DFT results

We ran r2SCAN on calcium carbonate (P-1) (remark: has imaginary modes) and found that its phonon ω_min (imaginary modes negative) is -28 cm⁻¹, its ω_max is 1620 cm⁻¹ and its maximum longitudinal phonon frequency at the Gamma point is 1620 cm⁻¹.

We ran r2SCAN on Pa6NpN12 (R-3) (temperature: 300 K) and found that its phonon frequency below which 50% of the heat is carried for a grain size of 100 nm is 76 cm⁻¹ and its phonon frequency below which 90% of the heat is carried for a grain size of 100 nm is 180 cm⁻¹.